{"formula": "monoclinic GeSi7", "sg": "Cm", "case": "+1.6% biaxial strain in the (010) plane", "xc": "PBEsol", "hole mass (harmonic mean over directions) [m_e]": 0.199, "energy relative to the unstrained cell [meV/atom]": 6.384, "mean in-plane stress, positive in tension [GPa]": 3.091}
{"formula": "rhombohedral BiCs3CuRb2Sb", "sg": "R3m", "case": "at 4 GPa", "xc": "GLLB-SC", "hole mass (harmonic mean over directions) [m_e]": 1.151}
{"formula": "monoclinic O8Sr2Zr3", "sg": "C2/m", "case": "at 12 GPa", "xc": "r²SCAN+D3(BJ)-ATM", "hole mass (harmonic mean over directions) [m_e]": 1.915}
{"formula": "monoclinic Ag3Fr4NaS4", "sg": "C2/m", "xc": "r2SCAN", "hole mass (harmonic mean over directions) [m_e]": 1.239}